## Si2Se, Bi substitutional on Se (Bi(Se)) in a sheet, 1 in 16
DFT (r2SCAN) results
net magnetic moment of the simulation cell (spin only): 1 μB
highest spin magnetic moment among all atomic sites: 0.321 μB